Calculated properties

With a mean-field microkinetic model on r²SCAN+rVV10//rev-vdW-DF2 (worse than guessing on published processes), we obtain for thermal ALD of Rh films on a Rh(100) substrate by alternating pulses of (EtCp)Rh(CHD) and N2H4 (doses: 10 Pa for 2 s then 100 Pa for 10 s, with 5 s purges, chd: 1,3-cyclohexadiene) (remark: this model missed its lab check; the model has no sink for the precursor's carbon, so any that stays limits growth; no growth of Rh, with solid C favoured; that may be false, as this functional puts deposition too far uphill) a net growth per cycle of rhodium at a deposition temperature of 100 °C of 0.00 atoms/nm², a net growth per cycle of rhodium at a deposition temperature of 200 °C of 0.00 atoms/nm², a net growth per cycle of rhodium at a deposition temperature of 300 °C of 0.00 atoms/nm² and a net growth per cycle of rhodium at a deposition temperature of 400 °C of 0.12 atoms/nm².